Computed values

## Zr₂O [Pnnm]
DFT (PBEsol) results
density of states within about 0.2 eV of the Fermi level: 0.480 states/eV per atom

## SrMgAgZn [R3m], neutral point defect Mg_Ag, periodic cell with 32 atoms
WC results
density of states within about 0.4 eV of the Fermi level: 0.547 states/eV per atom

## Cu₂FeGeSe₄ [Fmm2], point defect Ga_Ge, sublattice concentration 1/4
hybrid DFT (HSE06) results
net spin moment of the cell: 0.033 μB
largest spin moment on one atom: 3.419 μB

## AgBC₄P₄ [P4̄3m]
hybrid DFT (HSE06) results
longitudinal speed of sound in a polycrystal: 4.169 km/s
transverse speed of sound in a polycrystal: 1.433 km/s
elastic Debye temperature: 160.1 K

## MgHf₃Pd₁₂ [P4/mmm], neutral point defect Mg_Hf (site 2 of 2), relative to the pure elements, supercell of 32 atoms
MACE-MPA-0 (machine-learned potential) results
formation energy: 1.47 eV

## InSb₂S₄F, point defect As_Sb (5-fold site) in a sheet, sublattice concentration 1/8
EV93 results
remark: doubtful
electron affinity: 3.59 eV

## Ag₂PbBr₄ [C2/m]
DFT (PBEsol) results
formation energy: -0.65 eV per atom

## AuPO4 [I-4]
rSCAN results
volume: 12.4 Å³ per atom

## La₃RhSe₂, (001) film, film thickness ~9 Å, plane indexed on the ordered lattice, Te replacing the outermost Se atoms
hybrid DFT (HSE06) results
work function: 3.45 eV

## RuCo₂Ni₂Si₁₀ [I4/mmm], point defect Sn_Si (next to 2 Co, 2 Ni and 6 Si), 10% Sn-doped
SG4 results
density of states within about 0.4 eV of the Fermi level: 0.315 states/eV per atom

## GeC₂N₄ [Pn3̄m]
hybrid DFT (HSE06) results
volume: 22.9 Å³ per atom

## delafossite YCuO₂ [R3̄m], point defect Pb_Y, sublattice concentration 1/7
SevenNet-0 (machine-learned potential) results
substitution energy: 6.47 eV

## Zr₅Ga₂Sb [Fmmm], neutral point defect Gaᵢ, periodic cell with 32 atoms
r2SCAN-L results
density of states within about 0.4 eV of the Fermi level: 0.967 states/eV per atom

## ScZrRuIr [F4̄3m]
PET-OMAD-S (machine-learned potential) results
shear modulus (Hill average): 78.45 GPa
Young's modulus (Hill average): 205.0 GPa
elastic constant C11: 283.5 GPa
elastic constant C12: 122.8 GPa
elastic constant C44: 77.18 GPa
Poisson's ratio (Hill average): 0.306

## La2RhSe [R-3m]
AM05 results
remark: doubtful: it includes the strain energy of another functional's geometry
formation energy: -1.23 eV per atom

## ordered Sr₁.₅Ca₀.₅Zn [P4mm], (110) surface plane, 5.4 Å thick layer
DFT (r2SCAN) results
surface energy: 0.49 J/m²